DFT (PBEsol) run on CaLaPd5P2 (P4/mmm), barium dopant on a calcium site (Ba_Ca), 1 in 4 finished: N(E) within ~0.4 eV of EF = 0.271 states/eV per atom
SG4 run on Ti3WAl2 (P4/mmm) finished: N(E) within ~0.4 eV of EF = 0.735 states/eV per atom